[DD-RSH-CAM] HfZrO4 in P-1, K on Hf's site, an ordered alloy (remark: a charge may not be stable): charge-state transition level (+1/0) referenced to the VBM = 2.00 eV, donor ionization energy (+1/0) = 4.53 eV, acceptor ionization energy (0/-1) = 2.02 eV, charge-state transition level (0/-1) under the CBM = 4.50 eV
[HSE06] B1 PbS, interstitial chromium (remark: a lower state may be missing; spin-orbit coupling matters here, and is left out; less sure for a partly filled d or f shell; this method missed its lab check): charge-state transition level (+2/+1) referenced to the VBM = 0.39 eV, charge-state transition level (+2/+1) under the CBM = 0.42 eV